Calculated properties

α-cristobalite SiO2(101) surface with 4.9 single silanol groups per nm², band of the O-H stretch of weakly hydrogen-bonded OH bonded to Si (the lower in wavenumber of 2 such; one mode per cell) at the reacting site after the step La-O-H* + HfCl4 → La-O-HfCl3* + HCl (earlier: LaCp3 binds at O-H and loses Cp as CpH, then H2O replaces the grafted group's Cp with OH, releasing CpH (twice)), 1.6 nm² cell by rev-vdW-DF2 (remark: not checked against measurements; the product may have lower forms) → infrared intensity (per cell, field normal to the surface) 100 km/mol
Si(100)-(2×1), with one F on each dimer atom, F atom (in C4F5; bonded to C; F-C 1.31 Å; one of 4 alike) of reacted hexafluorobutadiene (split into C4F5 (on Si) and F (on Si)), coverage 0.85 per nm² by PBEsol ΔSCF on r2SCAN+rVV10 geometries (remark: not checked against measurements; other products may be lower) → core-level F 1s binding-energy shift (relative to F bonded to C in gaseous C4F6, F-C 1.31 Å) -0.90 eV
W vacancy near the amorphous HfO2/monolayer WS2 interface, 3.1 Å into the monolayer WS2 from interface 2, at a site bonded to 6 S by r2SCAN+rVV10 (remark: one site in one model; the carrier is trapped on other atoms nearby; not converged with the cell's size; the same calculation in HSE06 missed its lab check) → effective correlation energy U (charge +1) -0.36 eV, effective correlation energy U (charge 0) 0.39 eV, effective correlation energy U (charge -3) 0.47 eV
SiGe (F-43m) at a substitutional O doping level of 7.3×10²⁰ cm⁻³ (Si-site dopant fraction x = 3.12%), ordered alloy, periodic array of neutral dopants, at the undoped r2SCAN lattice, site symmetry 3m, no spin-orbit coupling by TASK on r2SCAN geometries (remark: not checked against measurements; another form is close in energy, and other methods may prefer it; other states lie between the host-like edges) → calculated change in the band gap on doping (between the host-like band edges) 0.217 eV